Computed values

According to DFT-r2SCAN, a two-dimensional (2D) nanosheet of Sn3SSe5 has a lattice constant a of 3.810 Å, a lattice constant b of 19.78 Å and a height between the outermost atoms of 3.192 Å.